DFT results

ZrO<sub>2</sub>:Si,Ti (6.25 and 6.25 cat%, respectively) in the monoclinic P21/c phase, zero stress, one Zr<sub>28</sub>Si<sub>2</sub>Ti<sub>2</sub>O<sub>64</sub> special quasirandom structure (SQS) | DFT-HSE06 (remark: the monoclinic phase is strongly distorted) | mean strain-clamped static permittivity, electronic plus ionic: 20.3 | minimum principal value of the static relative permittivity tensor at fixed strain: 17.1 | intermediate principal static dielectric constant (strain-clamped): 21.0 | largest eigenvalue of the static dielectric tensor at fixed strain: 22.9
low-density non-crystalline InGaZnO<sub>4</sub> (mass density 4.75 g/cm³), O atom (neighbours Ga at 1.78 Å (which has 4 O), Zn at 2.03 Å (4 O), In at 2.07 Å (4 O)), quenched sample no. 3, free of defects, convolved with a 1 eV broadening function, energies calibrated on the observed peak of ZnO | r2SCAN with half a core hole (remark: not checked against measurements; a learned potential made the glass) | absolute height of the 1st of 4 peaks in the oxygen K-edge absorption spectrum: 0.64 Mb | O K-edge XAS peak cross-section (peak 2 of 4): 1.18 Mb | photoabsorption cross-section σ at the 3rd of 4 O K-edge peaks: 1.15 Mb | oxygen K-edge X-ray absorption cross section at peak 4 of 4: 0.61 Mb
uncovered (0001) face of ruthenium, adsorbed product of the step Et* → CH2=CH2* + H* (earlier: Et is adsorbed alone), θ = 0.99 nm⁻² | r2SCAN on r2SCAN+rVV10 geometries (remark: the product may have lower forms) | post-adsorption work function φ: 4.48 eV
RuH<sub>2</sub>(PF<sub>3</sub>)<sub>3</sub>(a) → RuH(PF<sub>3</sub>)<sub>3</sub>(a) + H(a) on the Al-terminated (100) face of RuAl | optB88-vdW//rev-vdW-DF2 (remark: the same calculation in rev-vdW-DF2 missed its lab check) | activation energy (E<sub>a</sub>) relative to the adsorbed reactant state: 0.18 eV
face-centered cubic Ir, no grain boundaries, completely diffuse surface scattering, orientation average | RPBE + a Boltzmann size-effect model (remark: not checked against measurements) | resistivity of a 5 nm wide square wire at 295 K: 12.4 μΩ·cm | resistivity of a 10 nm wide square wire at 295 K: 8.60 μΩ·cm | resistivity of a 20 nm wide square wire at 295 K: 6.72 μΩ·cm | resistivity of a 50 nm wide square wire at 295 K: 5.65 μΩ·cm
Ru(0001), with a quarter layer of O in hcp hollows (2×2) versus methylated amorphous SiO2 (a model of SiOCH), with 2.8 Si-CH3 and 1.4 OH per nm², initial uptake of bis(ethylcyclopentadienyl)ruthenium with no inhibitor, precursor pressure of 10 Pa | transition-state theory on rev-vdW-DF2//r2SCAN+rVV10 (no better than guessing on published processes) (remark: this method missed its lab check on sticking probabilities; first steps on ideal surfaces, not a film's selectivity; one patch of a glass that a learned potential made; the limits are for a further step that takes 1 s or no time; the slab may have a lower form; this approach missed its lab check on selectivity; uptake on O-covered Ru may be too high; uptake on SiOCH may be too high) | lower limit of log10 of the uptake rate on O-covered Ru over that on SiOCH (150 °C): 19.1 | upper limit of log10 of the uptake rate on O-covered Ru over that on SiOCH (150 °C): 22
bismuth-doped 4H-SiC (P6_3mc) containing 1.3×10²¹ cm⁻³ of substitutional Bi_C (2.78% of that sublattice), dopants: neutral and periodic, site: hexagonal, neighbors: 4 Si, lattice: undoped r2SCAN, site symmetry: 3m, SOC: off | HSE06 on r2SCAN geometries (remark: not checked against measurements) | calculated energy gap of the pure host crystal: 3.137 eV
uncovered (111) face of rhodium, Al atom (bonded to C and Cl, and to 3 Rh of the surface) of intact adsorbed AlMe2Cl, θ = 1.01 nm⁻² | r2SCAN ΔSCF on r2SCAN+rVV10 geometries (remark: not checked against measurements; partly dissociated, with a bond stretched by over 18%; at best metastable, as a reacted form is lower) | Al 2p3/2 core-level shift with respect to Al bound to 2 C and Cl in gaseous dimethylaluminum chloride, after addition of the adsorbate-free surface work function: -2.49 eV | initial-state part of the Al 2p3/2 shift (relative to Al bonded to 2 C and Cl in gaseous AlMe2Cl, after adding the adsorbate-free surface's work function): 0.51 eV | final-state (screening) part of the Al 2p3/2 shift (relative to Al bonded to 2 C and Cl in gaseous AlMe2Cl, after adding the adsorbate-free surface's work function): -3.00 eV